DFT results

At the SevenNet-l3i5 (machine-learned potential) level, HfZr₂PdNi₃P₄ (Pm) shows a lowest optical phonon at the zone centre (negative if imaginary) of 86.65 cm⁻¹.